{"compound": "tetragonal Ag5FBr4", "space_group": "I4/mmm, #139", "method": "GGA-PBE", "ΔHf [eV per atom]": -0.5}
{"compound": "tetragonal ZnBe3O4", "space_group": "I-42m, #121", "method": "r²SCAN+rVV10", "ΔHf [eV per atom]": -2.6}
{"compound": "tetragonal HfAl2BaO6", "space_group": "I-42m, #121", "method": "GGA-PBEsol", "ΔHf [eV per atom]": -3.0}
{"compound": "cubic Cu6AsPO8", "space_group": "P23, #195", "method": "SevenNet-0 (machine-learned potential)", "ΔHf [eV per atom]": -0.9}
{"compound": "orthorhombic Ni2RhFe", "space_group": "Pmm2, #25", "method": "MACE-MPA-0 (machine-learned potential)", "ΔHf [eV per atom]": -0.1}
{"compound": "Al4Se3S", "space_group": "Cm", "method": "r²SCAN+rVV10", "remark": "doubtful: it includes the strain energy of another functional's geometry", "ΔHf [eV per atom]": -0.9}
{"compound": "tetragonal GeGa2Te4", "space_group": "I-4m2, #119", "method": "SCAN", "remark": "doubtful: it includes the strain energy of another functional's geometry", "ΔHf [eV per atom]": 0.0}
{"compound": "trigonal TiHfSSe3", "space_group": "P3m1, #156", "method": "PET-OMat-S (machine-learned potential)", "remark": "doubtful: it includes the strain energy of another functional's geometry", "ΔHf [eV per atom]": -1.3}
{"compound": "ellisite (Tl3AsS3)", "space_group": "R3m", "method": "SevenNet-l3i5 (machine-learned potential)", "ΔHf [eV per atom]": -0.3}
{"compound": "TaRu3", "space_group": "Pm-3m", "method": "GGA-PBEsol", "remark": "doubtful: it includes the strain energy of another functional's geometry", "ΔHf [eV per atom]": -0.2}
{"compound": "orthorhombic Co2Ru6Ho3B6", "space_group": "Fmmm, #69", "method": "GGA-PBE", "ΔHf [eV per atom]": -0.5}
{"compound": "rhombohedral InGaO3", "space_group": "R3c, #161", "method": "MACE-MPA-0 (machine-learned potential)", "ΔHf [eV per atom]": -1.8}
{"compound": "WSeTe", "system": "freestanding sheet", "method": "r2SCAN meta-GGA", "ΔHf [eV per atom]": -0.3}
{"compound": "trigonal HfSiC2", "space_group": "P3m1, #156", "method": "GGA-PBE", "remark": "doubtful: it includes the strain energy of another functional's geometry", "ΔHf [eV per atom]": -0.1}
{"compound": "monoclinic MoCrNaS4", "space_group": "P2/m, #10", "method": "GGA-PBEsol", "remark": "doubtful: it includes the strain energy of another functional's geometry", "ΔHf [eV per atom]": -0.8}
{"compound": "tetragonal Sn2NiCo", "space_group": "P4/mmm, #123", "method": "DFT-LDA", "remark": "doubtful: it includes the strain energy of another functional's geometry", "ΔHf [eV per atom]": 0.1}